First-principles data

r2SCAN+rVV10 run on α-cristobalite SiO2(101) with 4.9 single silanols per nm², band of the O-H stretch of weakly hydrogen-bonded OH bonded to Si (the higher in wavenumber of 2 such; 2 modes per cell) at the reacting site before the step O-H* + Hf(MeCp)2Me(OMe) → O-Hf(MeCp)Me(OMe)* + MeCpH, 1.6 nm² cell (remark: not checked against measurements) finished: IR intensity per cell with the field normal to the surface = 8.9 km/mol